Calculated properties

DFT-r2SCAN run on amorphous In-Ga-Zn-O (In:Ga:Zn = 3:2:1), O atom (bonded to 2 Ga and 1 Zn; 2.62 Å from the defect) at an O vacancy with one H 3.5 Å away (charge -1; as H on metal; the missing O was bonded to 1 Ga and 3 Zn; the metals nearest to the vacant site are Zn at 1.5 Å, Ga at 1.7 Å, Zn at 2.0 Å, In at 3.3 Å and Ga at 3.5 Å) (remark: such values missed their lab check; a learned potential made the glass; metals trap two of the electrons, and in HSE06 such forms are almost never as stable as charge +1) finished: ¹⁷O C_Q = 4.73 MHz, asymmetry parameter of the nuclear quadrupole interaction = 0.83
HSE06 on r²SCAN geometries run on amorphous In-Ga-Zn-O (In:Ga:Zn = 2:1:2), O atom (bonded to 3 In and 1 Zn; 3.07 Å from the defect) at an O vacancy (charge 0; the missing O was bonded to 2 In and 1 Zn; nearest metals In at 1.7 Å, In at 1.9 Å, Zn at 2.0 Å, Zn at 2.9 Å and Ga at 3.6 Å) (remark: such values missed their lab check; a learned potential made the glass; the sign means little, as η is near 1) finished: ¹⁷O C_Q = 2.04 MHz
DFT-r2SCAN run on amorphous GaZnO_x (Ga/Zn = 2/1), O atom (bonded to 2 Ga and 1 Zn; 3.64 Å from the defect) at interstitial H (charge +1; as a hydroxyl; nearest metals Ga at 2.5 Å, Zn at 2.6 Å, Ga at 3.2 Å, Zn at 3.3 Å and Ga at 3.3 Å) (remark: such values missed their lab check; a learned potential made the glass; includes a lasting rearrangement of the glass) finished: ¹⁷O C_Q = 4.26 MHz, asymmetry parameter of the nuclear quadrupole interaction = 0.51
DFT-r2SCAN run on amorphous InZnO_x (In/Zn = 2/1), O atom (bonded to 2 In and 2 Zn at 1.97 to 2.23 Å), defect-free, quenched sample 3 (remark: such values missed their lab check; a learned potential made the glass) finished: ¹⁷O C_Q = -0.76 MHz, asymmetry parameter of the nuclear quadrupole interaction = 0.12